DFT results

[r²SCAN+rVV10] LiGaGe in P63mc: compression modulus = 63 GPa